Simulation summary

Compound	Symmetry	System	Theory	Volume per atom [Å^3/atom]
HfFeGa<sub>5</sub>	P4/mmm, No. 123	-2.4% uniaxial strain along [100]	MS-B86bl	15.6
SnS2	Pna21	-	DFT-LDA	25.2